Calculated properties

r²SCAN+SOC gives the Zn_Al defect (site 2 of 2) in Hf4Nb2Al3C3 (No. 15) (on 1 of 6 sublattice sites) a density of states within about 0.4 eV of the Fermi level of 0.346 states/eV per atom.
DFT (LDA) gives the Mo_Ta defect in TaGe2 (No. 153) (on 1 of 9 sublattice sites) (remark: doubtful: it includes the strain energy of another functional's geometry) a substitution energy of 0.43 eV.
OFR2 predicts that the neutral Si_Mo defect (6-fold site) in Mo10Si5P (No. 5) (32-site supercell, all Δμ = 0 relative to the elemental phases) (remark: doubtful: it includes the strain energy of another functional's geometry) has a formation energy of 0.77 eV.
MACE-MPA-0 (machine-learned potential) gives the neutral O_i defect in Mg3Y3Rh2Zn (No. 157) (27-site supercell, all Δμ = 0 relative to the elemental phases) a formation energy of -4.27 eV.